First-principles data

P6/mmm MgB2(0001) on I-42m Cu2HgSiTe4(103)
functional: r²SCAN+rVV10 with HSE06 band edges
remark: this method failed a lab check: a barrier's change between two metals on one substrate
electron barrier: 0.114 eV
hole barrier: 0.579 eV

AlAs(001) covered by Er
functional: r²SCAN with HSE06 band edges
remark: this method failed a lab check: a barrier's change between two contacts on one III–V crystal; this method failed a lab check: a barrier's change between two nitrides or other such compounds on Si or Ge; 4f levels left out
electron barrier: 0.254 eV
hole barrier: 1.74 eV

Pm-3m NiAl(111) on Fm-3m K2Pt(111)
functional: r²SCAN+rVV10 with HSE06 band edges
remark: this method failed a lab check: a barrier's change between two metals on one substrate
electron barrier: 0.000637 eV
hole barrier: 1.82 eV

I4/mmm La2BiO2(101) on Cmcm CaPtO3(010)
functional: r²SCAN+rVV10 with HSE06 band edges
remark: this method failed a lab check: a barrier's change between two metals on one substrate
electron barrier: 1.60 eV
hole barrier: 1.51 eV

Pm-3m TiRu(110) on C2/m SrBi2O4(100)
functional: r²SCAN+rVV10 with HSE06 band edges
remark: this method failed a lab check: a barrier's change between two metals on one substrate
electron barrier: 0.187 eV
hole barrier: 3.35 eV

Mo(100)/Ba3V2O8(01-12) contact
functional: r²SCAN+rVV10 with HSE06 band edges
remark: this method failed a lab check: a barrier's change between two metals on one substrate
electron barrier: 1.02 eV
hole barrier: 4.32 eV

CuTe(001)/La2Hf2O7(110) contact
functional: r²SCAN+rVV10 with HSE06 band edges
remark: this method failed a lab check: a barrier's change between two metals on one substrate
electron barrier: 3.68 eV
hole barrier: 2.23 eV

TaB2(10-12)/Ca4Al6O13(100) contact
functional: r²SCAN+rVV10 with HSE06 band edges
remark: this method failed a lab check: a barrier's change between two metals on one substrate
electron barrier: 2.31 eV
hole barrier: 3.28 eV